## AlHMe2 adsorbed on α-quartz SiO2(0001) with 9.7 geminal silanols per nm², associative (non-dissociative) adsorption at 0.70 nm⁻²
RPBE-D3//r²SCAN+rVV10 results
remark: the same calculation in r2SCAN+rVV10 missed its lab check; counts from the monomer, though the vapour can be largely dimers
adsorbate binding energy Eb (more negative = stronger binding): -0.91 eV

## ZrCl3(AsH3)⁺ formation from gas-phase ZrCl4(AsH3) (e⁻ + ZrCl4(AsH3) → ZrCl3(AsH3)⁺ + Cl + 2e⁻)
PBE0-D3(BJ)//ωB97X-D3(BJ) results
remark: not checked against measurements
0 K thermochemical threshold energy: 11.13 eV

## gas-phase dissociative electron attachment e⁻ + InCl2(OPh) → InCl(OPh)⁻ + Cl
r²SCAN-D4//ωB97X-D3(BJ) results
remark: not checked against measurements
0 K thermochemical threshold energy: 0.29 eV

## F on O's site in amorphous InGaZnO4 (cooled at 270 K/ps), at an O site originally bonded to Ga at 1.90 Å, Zn at 1.98 Å, Zn at 2.05 Å, In at 2.19 Å, Fermi level at the conduction band minimum, against ½F2 and ½O2
HSE06 (relaxed in HSE06) results
remark: a learned potential made the glass; not checked against measurements; one site in one model
defect formation energy E^f[X^q] for q = +1: -0.72 eV